binary-encounter-Bethe (BEB) theory on G0W0 levels//ωB97X-D3(BJ) run on gaseous Ge(dmamp)2, name: bis(1-dimethylamino-2-methyl-2-propoxo)germanium (remark: this method missed its lab check) finished: σ_max (total electron-impact ionization) = 48.5 Å²
RPBE//rev-vdW-DF2 run on reaction Ni(dmap)* → Ni* + dmap* on Al/Ni-terminated NiAl(110) precovered with 5.3 Al(CH3) per nm², 0.94 nm² cell, dmap: 1-dimethylamino-2-propoxide (remark: the saddle has no imaginary mode on a rigid slab; a lower path may have been missed; DFT didn't follow the whole path) finished: activation barrier relative to the adsorbed reactant = 0.29 eV